Calculated properties

| formula | space group | case | method | remark | result |
|---|---|---|---|---|---|
| NbCoSn | F-43m | - | r²SCAN | - | single-axis rms displacement u_rms (Nb, 0 K) 0.033 Å; single-axis rms displacement u_rms (Co, 0 K) 0.037 Å; single-axis rms displacement u_rms (Sn, 0 K) 0.032 Å |
| AuGeP | C2 | electrons in the conduction band | r2SCAN+SOC | The undoped crystal's own electrons and holes change the coefficient by 10 μV/K or more up to 10¹⁸ per cm³ at 600 K and up to 10¹⁹ at 900 K, and the second set's often at heavier doping and lower temperature too. Those values, of which some even have their sign reversed, hang on the gap, and on giving electrons and holes the same relaxation time. r2SCAN usually makes a gap too narrow. HSE06 gives these bands a gap of 0.57 eV | thermopower at 600 K for a doping level of 1e+18 cm⁻³ -200 μV/K; thermopower at 600 K for a doping level of 1e+19 cm⁻³ -316 μV/K; thermopower at 600 K for a doping level of 1e+20 cm⁻³ -177 μV/K; thermopower at 600 K for a doping level of 1e+21 cm⁻³ -96 μV/K |